Simulation summary

At the r2SCAN+rVV10 with HSE06 band edges level, SrBr2(110) deposited on MgB7(011) shows a valence band offset ΔE_v (positive if lower in MgB7) of -1.82 eV and a conduction band offset ΔE_c (positive if lower in MgB7) of 1.53 eV.
At the r2SCAN+rVV10 with HSE06 band edges level, Fm-3m NaCl(100) on R-3m RbPrSe2(10-14) (remark: 4f levels left out) shows a valence band offset ΔE_v (positive if lower in RbPrSe2) of -2.67 eV and a conduction band offset ΔE_c (positive if lower in RbPrSe2) of 1.50 eV.
According to r2SCAN+rVV10 with HSE06 band edges, Fd-3m ZnFe2O4(100) on Fd-3m CoCr2O4(100) has a valence band offset ΔE_v (positive if lower in CoCr2O4) of -0.190 eV and a conduction band offset ΔE_c (positive if lower in CoCr2O4) of -1.16 eV.
At the r2SCAN+rVV10 with HSE06 band edges level, MgF2(110) deposited on Ge(100), coincidence cell 2 shows a valence band offset ΔE_v (positive if lower in Ge) of -6.56 eV and a conduction band offset ΔE_c (positive if lower in Ge) of 2.41 eV.